RPBE on rescaled r2SCAN geometries gives the interstitial-substitutional O-P pair (P on the Al site) in Al in Fm-3m (108-site supercell) (remark: not checked against measurements; takes r2SCAN's k-mesh correction, which is too large for this functional; only an order of magnitude, with no vibrational entropy) a log10 of the equilibrium pairing constant (the pairs' concentration over the product of the lone atoms', all per host atom, in dilute solution at 100 °C) of 2.7 and a log10 of the equilibrium pairing constant (the pairs' concentration over the product of the lone atoms', all per host atom, in dilute solution at 400 °C) of 2.1. PBEsol on rescaled r2SCAN geometries gives the B-B pair (interstitial B) in Cu in Fm-3m (108-site supercell) (remark: not checked against measurements; the lone B has another site of nearly the same energy; the interaction reaches far, so further shells and periodic images may matter; only an order of magnitude, with no vibrational entropy) a log10 of the equilibrium pairing constant (the pairs' concentration over the product of the lone atoms', all per host atom, in dilute solution at 100 °C) of 5.7 and a log10 of the equilibrium pairing constant (the pairs' concentration over the product of the lone atoms', all per host atom, in dilute solution at 400 °C) of 3.5.